Task: estimate the r²SCAN result for PaOCl2 in Pbam.
Answer: net moment 0.0 μB per atom

Task: estimate the r²SCAN result for Mn3Fe5 in Pmm2.
Answer: mean Bader basin volume (Mn) 12.4 Å³ and mean Bader basin volume (Fe) 12.3 Å³

Task: estimate the GW (G₀W₀@r2SCAN) result for elpasolite-type (NH₄)₂NaAlF₆.
Answer: calculated band gap 11.8 eV

Q: What does r2SCAN+rVV10 give for Ba₅La₃Se₈ in R3̄m?
A: The mean interband ε2 from 800 to 2500 nm is 1.1.